Computed values

Formula; Space group; Case; Method; Remark; Result
KCoO2; P4/nmm; -; hybrid DFT (HSE06); -; calculated direct band gap 3.27 eV
AlLiGeSe4; I222; -; r2SCAN+rVV10; -; mean atomic volume 25.3 Å^3/atom
VPbO3Cl; P21/c; -; r2SCAN+rVV10; -; mean atomic volume 15.4 Å^3/atom
Ag–0.14% Cu with a grain size of 40 nm and Σ5(310) grain boundaries; -; -; PBE saddles and defect formation energies, linear in coverage; -; activation energy Q_GB for silver self-diffusion at the as-annealed coverage 0.365 eV
Mo2SeCl2; Cmcm; -; r2SCAN+rVV10; -; "crystal density 5.00 g/cc; E_compound − E_competing phases 8 meV/atom; energy of cohesion 4.40 eV per atom"
NV⁻ center in 3C-SiC with Ge at the cap site under (+1, +0.5, 0)% strain; -; -; our DFT code (PBE, 216 sites); -; "D 889.1 MHz; transverse anisotropy parameter E 35.3 MHz"
AlBaSi; P63/mmc; (10-12) face; DFT (PBE); -; surface energy σ 0.62 J m-2
LaPdGe; I41md; (101) surface; DFT (r2SCAN); -; surface energy σ 1.23 J m-2
AuCu (B2) with the Cu-richness parameter set to 0; -; -; VASP (PBEsol); -; "{100} facet exposure percentage 11.8 %; share of the leading facets 87.5 %; work function spread 22 meV; surface stress (mean) -1.60 N/m"
Ga2RuAc; P21/m; -; DFT (r2SCAN); -; total magnetic moment per atom 0.00 μB/atom
SrIF (strontium fluoroiodide); P4/nmm; -; DFT (r2SCAN); -; "crystal density 4.66 g/cc; E_compound − E_competing phases -47 meV/atom; energy of cohesion 4.45 eV per atom"
Ca2Ti2O5Cl2; I4/mmm; -; hybrid DFT (HSE06); -; calculated direct band gap 4.31 eV
Cu on Rh(100), at 300 K and 0.01 ML/s; -; -; DFT (PBE); -; "terrace migration energy E_m 0.592 eV; energy barrier for descending a step 0.484 eV"
Si: silicon with 1 As and 1 B added, and 1 Si removed, in charge state +1, structure aae792; -; -; our DFT code (PBEsol); -; energy change from the start -0.56 eV
CdSb2O4; C2/m; -; hybrid DFT (HSE06); -; calculated band gap E_g 3.39 eV
CaYCuI6; C2; (010) surface; r2SCAN+rVV10; -; surface energy σ 0.19 J m-2
Zn2CaAs2; P-3m1; gap: HSE06, wavelength: 589, thickness: 500; an independent-particle absorption spectrum (r2SCAN+rVV10, shifted to HSE06's gap); -; "calculated energy of the absorption threshold above the fundamental gap 0.72 eV; refractive index at 589 nm 3.75; optical anisotropy Δn (589 nm) 0.026"
AgRaAs; P63/mmc; -; r2SCAN+rVV10; -; mean atomic volume 29.1 Å^3/atom
silicon strained by +0.5% and containing 1.5×10¹⁴ boron atoms per cm³; -; -; VASP (PBEsol); the next with an even envelope; spacing to the next energy level 25.5 meV
K2SnO3 (potassium stannate); Pnma; (120) face; DFT (r2SCAN); -; surface energy σ 0.64 J m-2
Ag6TlTe4; I4/mmm; (001) face; PET-MAD, on a structure that it relaxed and DFT didn't; -; "adsorption energy of atomic oxygen with the structure optimized and evaluated by a machine-learning potential 2.26 eV; MLIP adsorption energy of OOH (MLIP-relaxed structure) 4.06 eV; ΔE_ads(O) − ΔE_ads(OOH) (MLIP energies, MLIP-relaxed geometry) -1.80 eV"
OsZr; Pm-3m; -; DFT (PBE); -; E_f -0.54 eV per atom
Al2SeS; R3m; -; optB88-vdW; -; crystal density 2.89 g/cc
dissolved hydrogen in tungsten containing 200 parts per million zirconium and held at 280 °C and +0.8 GPa; -; -; PBE with harmonic transition-state theory and trapping; positive pressure is hydrostatic tension; "log10(D_app [m²/s]) -8.576; base-10 logarithm of the permeability coefficient in mol/(m s Pa^½) -17.74"